DFT results

We ran r²SCAN+rVV10 on Fm-3m CaS(100) on Pnma SrSnO3(010) and found that its work of separation is 2.06 J/m², its shortest distance across is 2.40 Å and its interface dipole is 0.119 eV.
When P6/mmm NdGa₂(10-11)/Fd-3m YPt₂(100) is calculated with r²SCAN+rVV10, the work of separation is 2.60 J/m², the shortest distance across is 2.52 Å and the contact potential is -0.565 eV.
When Fm-3m Pt(100)/Pnnm NiSb₂(101) is calculated with r²SCAN+rVV10, the work of separation is 3.10 J/m², the shortest distance across is 2.58 Å and the contact potential is 1.08 eV.
We ran r²SCAN+rVV10 on Fm-3m Rh(111)/P4/nmm InBi(001), fit 2 and found that its work of separation is 2.37 J/m², its shortest distance across is 2.60 Å and its contact potential is 0.760 eV.
We ran r²SCAN+rVV10 on I41/amd TbPO4(100) on R-3m NiCl2(0001) and found that its work of separation is 0.298 J/m², its shortest distance across is 3.09 Å and its interface dipole is 0.200 eV.
We ran r²SCAN+rVV10 on F-43m CdTe(110)/P2₁/c NdPO₄(001) and found that its work of separation is 0.554 J/m², its shortest distance across is 2.35 Å and its interface dipole is 0.177 eV.
When Fm-3m CoSi2(110) on R-3m B6O(01-12) is calculated with r²SCAN+rVV10 (remark: this method failed a lab check: work of separation), the work of separation is 3.11 J/m².
When P6₃/mmc Mg(0001)/Cmcm FeAl₆(111), fit 2 is calculated with r²SCAN+rVV10, the work of separation is 1.46 J/m², the shortest distance across is 2.68 Å and the contact potential is -0.514 eV.
When P4/mmm TiAl(001)/Pnnm FeSe₂(101) is calculated with r²SCAN+rVV10 (remark: this method failed a lab check: work of separation), the work of separation is 3.33 J/m².
We ran r²SCAN+rVV10 on Pnma Nd₂S₃(101)/Fm-3m K₂Te(110) and found that its work of separation is 0.545 J/m², its shortest distance across is 3.12 Å and its interface dipole is 0.121 eV.
We ran r²SCAN+rVV10 on Fd-3m Gd₂Ti₂O₇(100)/Cmc2₁ Si₂N₂O(110) and found that its work of separation is 1.58 J/m², its shortest distance across is 1.60 Å and its interface dipole is -0.400 eV.
When Pmmn Cu₃Ge(001)/P6₃mc GaN(10-10) is calculated with r²SCAN+rVV10 (remark: this method failed a lab check: work of separation), the work of separation is 1.66 J/m².
We ran r²SCAN+rVV10 on P6₃22 Ni₃N(10-11)/Fmmm Rb₂P₃(111) (remark: this method failed a lab check: work of separation) and found that its work of separation is 1.91 J/m².
When P6₃/mmc C(0001)/P-1 CaGe₂O₅(10-1) is calculated with r²SCAN+rVV10 (remark: this method failed a lab check: work of separation), the work of separation is 0.359 J/m².
When Fm-3m HfC(100) on P63/mmc Ru(0001) is calculated with r²SCAN+rVV10, the work of separation is 3.37 J/m², the shortest distance across is 2.15 Å and the contact potential is -0.958 eV.
When Fm-3m Ca(110)/C2/m Al₂O₃(100) is calculated with r²SCAN+rVV10 (remark: this method failed a lab check: work of separation), the work of separation is 0.572 J/m².